Calculated properties

Compound  Space group  Case  Method  Remark  Result
monoclinic HfO2  -  interstitial hydrogen paired with interstitial hydrogen (H_i–H_i), spin magnetic moments of 1 and 0 μB in charge states +1 and 0, respectively, metastable in charge state +1  r2SCAN meta-GGA  one charge is never the lowest (negative U); one vibration describes it poorly; such values missed their lab check  energy of the effective phonon mode at charge +1, 1D configuration coordinate for the +1/0 transition 85 meV; S (q = 0, from the q = +1 geometry) 48; energy of the effective phonon mode at charge 0, 1D configuration coordinate for the +1/0 transition 88 meV
InGaZnO4  P2/m  Mn on Ga's site, with its cations ordered, net spin 3 μB at charge +1 and 4 μB at charge 0  r2SCAN meta-GGA  such values missed their lab check  energy of the effective phonon mode at charge +1, 1D configuration coordinate for the +1/0 transition 30 meV; E_rel (q = 0, from the q = +1 geometry) 1.16 eV; S (q = 0, from the q = +1 geometry) 34; energy of the effective phonon mode at charge 0, 1D configuration coordinate for the +1/0 transition 30 meV
wurtzite GaN  -  gallium-site lithium (Li_Ga), total spin moment of 3 μB in the +1 charge state and 2 μB in the 0 charge state  r2SCAN meta-GGA  the same atoms are lower as another defect; the spin is unsure; one charge would lose its carrier to a band; such values missed their lab check  energy of the effective phonon mode at charge +1, 1D configuration coordinate for the +1/0 transition 25 meV; E_rel (q = 0, from the q = +1 geometry) 0.22 eV; S (q = 0, from the q = +1 geometry) 3.6; energy of the effective phonon mode at charge 0, 1D configuration coordinate for the +1/0 transition 37 meV
beta-N4Si3  -  nitrogen-site selenium (Se_N), at the N site with 3 Si neighbors (average distance 1.73 Å), spin moment 1 μB in the +2 charge state and 0 μB in the +1 charge state, with the +1 charge state in a metastable structure  r2SCAN meta-GGA  one charge would lose its carrier to a band; such values missed their lab check  energy of the effective phonon mode at charge +2, 1D configuration coordinate for the +2/+1 transition 52 meV; E_rel (q = +1, from the q = +2 geometry) 0.73 eV; S (q = +1, from the q = +2 geometry) 10; energy of the effective phonon mode at charge +1, 1D configuration coordinate for the +2/+1 transition 60 meV; 0 K emission peak width (FWHM) for capture of a CBM electron by the +2 charge state 0.59 eV
α-quartz SiO2  P3221  Zn on Si's site, net spin 2 μB at charge +2 and 1 μB at charge +1  HSE06 hybrid DFT  it has rearranged away from the named sites; the same atoms are lower as another defect; the spin is unsure; such values missed their lab check  energy of the effective phonon mode at charge +2, 1D configuration coordinate for the +2/+1 transition 22 meV; E_rel (q = +1, from the q = +2 geometry) 1.44 eV; S (q = +1, from the q = +2 geometry) 51; energy of the effective phonon mode at charge +1, 1D configuration coordinate for the +2/+1 transition 23 meV; 0 K emission peak width (FWHM) for capture of a CBM electron by the +2 charge state 0.57 eV